DFT-HSE06 gives TiCs<sub>2</sub>PCl in P-6m2 a net magnetization of 0.37 μ_B/atom.
LDA (VWN) gives A15 trivanadium silicide in Pm-3n, no. 223 (remark: doubtful) an average DOS within approximately ±0.4 eV of the Fermi level of 1.162 states/eV per atom.
DFT (LDA) predicts that CoNi<sub>2</sub>Si<sub>6</sub>(10-10) in P-3m1, no. 164 (13.0 Å thick) has an electron work function of 4.92 eV.
vdW-DF2 gives a neutral Al-on-In antisite in Sc2InAlN4 in Pmm2 (32-atom cell, from the pure elements) (remark: doubtful: it includes the strain energy of another functional's geometry) a defect formation energy of -4.52 eV.